According to rev-vdW-DF2, CHCHCHCHCCH$_2$C adsorbed on the Ir(100) surface has a minimum adsorbate–surface C–Ir distance of 1.93 Å, a minimum adsorbate–surface H–Ir distance of 1.75 Å, a r$_{max}$(C–C), adsorbate-internal bonds of 1.53 Å and a C–H bond length in the adsorbate of 1.26 Å.